r2SCAN meta-GGA predicts that the (112) face of tetragonal Ti2OF5 [I4/mmm, #139] (top layer half a layer of Ti2F2, then OF3) has a moment within spheres of topmost atoms (Ti) of 0.07 μB. r²SCAN+rVV10 with HSE06 band edges predicts that a silicon substitutional on arsenic in monoclinic LaAs2 [P2_1/c, #14] (site 4e at 0.28 0.62 0.45) has a unpaired electrons (charge 0) of 1 and a unpaired electrons (charge -1) of 0.00. r2SCAN meta-GGA predicts that orthorhombic ordered W0.5Mo0.5O3 [Amm2, #38] has a calculated least direct gap with spin-orbit coupling of 1.91 eV. r2SCAN meta-GGA predicts that the (010) face of orthorhombic NbW4Mo3 [Pmmm, #47] (top layer W2Mo2, then NbW2Mo) has a work function of 4.65 eV. r²SCAN with HSE06 band edges predicts that a tungsten antisite on the strontium site in orthorhombic Sr3WN4 [Pmn2_1, #31] (site 4b at 0.24 0.33 0.5) has a transition level above valence band (+1/0) of 2.73 eV and a transition level below conduction band (+1/0) of 0.40 eV. HSE06 hybrid DFT predicts that a cadmium substitutional on silver in monoclinic RbAg3S2 [C2/m, #12] (site 4i at 0.4 0 0.35) has a transition level above valence band (+1/0) of 1.12 eV and a transition level below conduction band (+1/0) of 0.02 eV. r2SCAN meta-GGA predicts that the (11-21) face of hexagonal NdMgGa [P-62m, #189] (top layer MgGa, then Nd) has a work function of 3.59 eV. r2SCAN meta-GGA gives the (001) face of tetragonal CuGaAl4Se8 [P-42m, #111] (top layer half a layer of Cu, then 2 Se) a surface energy of 0.24 J/m2. RPA+ on r²SCAN's orbitals predicts that interstitial magnesium diffusion in zinc blende ZnS (q=+2) (remark: this method missed its lab check) has a migration barrier (in all three dimensions) of 0.96 eV. r2SCAN meta-GGA gives the (110) surface of Na3LiP2O7 [C2221] (ending in Na over O (out of LiO), Li (out of LiO), O and NaPO, from the bulk band edges) an ionization energy of 5.92 eV. r2SCAN meta-GGA predicts that the (10-10) face of hexagonal ordered Ti2In0.5Ga0.5N [P-6m2, #187] (top layer Ga (out of Ti2Ga), then 2 Ti (out of Ti2In) and 2 N) has a work function of 3.87 eV. DD-RSH-CAM gives an oxygen vacancy defect in orthorhombic Bi5Nb3O15 [Pnc2, #30] (site 4c at 0.48 0.25 0.36) (remark: further charges may be stable; The perfect crystal gains by a distortion that a defect or a carrier set off in another calculation, so it is probably unstable at 0 K, and these numbers are for the undistorted form) a transition level above valence band (+2/+1) of 3.16 eV, a transition level below conduction band (+2/+1) of 0.01 eV, a transition level above valence band (+1/0) of 3.17 eV and a transition level below conduction band (+1/0) of 0.00 eV. DD-RSH-CAM predicts that interstitial Ag in chalcopyrite AgAlSe2 [I-42d] has a transition level above valence band (+1/0) of 2.88 eV and a transition level below conduction band (+1/0) of 0.03 eV. r2SCAN meta-GGA predicts that the complex formed by the lithium interstitial and a carbon substitutional on oxygen in monoclinic HfO2 (remark: C_O–Li_i(+5) may not be converged) has a metastable transition level above valence band (+6/+5) of 0.28 eV and a metastable transition level above valence band (+5/+4) of 1.81 eV. HSE06 hybrid DFT predicts that an oxygen substitutional on phosphorus in orthorhombic CdSiAsP [I2_12_12_1, #24] has a transition level above valence band (+1/-1) of 1.44 eV and a transition level below conduction band (+1/-1) of 0.41 eV. PBE0 predicts that the complex formed by a boron vacancy defect and a magnesium substitutional on boron in hexagonal BN (remark: Mg_B–v_B(0) can rearrange into a lower defect; Mg_B–v_B(0) has rearranged away from the named sites; Mg_B–v_B(-1) has rearranged away from the named sites; Mg_B–v_B can rearrange into a lower defect) has a transition level above valence band (0/-1) of 2.41 eV.